With r2SCAN meta-GGA, we obtain for Ca2MgPd3Sb4 [#115] an average DOS within approximately ±0.4 eV of the Fermi level of 0.346 states/eV per atom.
Calculations on Ti4ZnGe7 [#119] with DFT-LDA yield an average DOS within approximately ±0.4 eV of the Fermi level of 0.400 states/eV per atom.
Calculations on CaLaSe2 [#123] with DFT-LDA yield an average DOS within approximately ±0.4 eV of the Fermi level of 0.284 states/eV per atom.
Calculations on YZnIn2 [P4/mmm] with HSE12 yield an average DOS within approximately ±0.4 eV of the Fermi level of 0.269 states/eV per atom.
Calculations on Hf2TiGe2 [#127] with AM05 yield an average DOS within approximately ±0.4 eV of the Fermi level of 0.779 states/eV per atom.
With DFT-LDA, we obtain for triiron aluminide [#225] an average DOS within approximately ±0.4 eV of the Fermi level of 1.162 states/eV per atom, a near-EF spin polarization of -19.28 % and a maximum site-projected spin moment of 2.309 μ_B. When it is measured, the ordered moment is 1.46 μB (for Fe, Fe II site, average).
With HSE06 hybrid DFT, we obtain for a neutral hafnium-site vacancy (next to 2 Hf, 4 In and 8 Zn) in Hf2Zn3In [#69] (cell size N_atoms = 36) an average DOS within approximately ±0.4 eV of the Fermi level of 0.399 states/eV per atom.
With r2SCAN meta-GGA, we obtain for UPS [P4/nmm] an average DOS within approximately ±0.4 eV of the Fermi level of 0.895 states/eV per atom, a near-EF spin polarization of 73.74 % and a maximum site-projected spin moment of 2.206 μ_B. Measurements on it find an ordered moment of 1.6 μB (ZrSiS type, for U).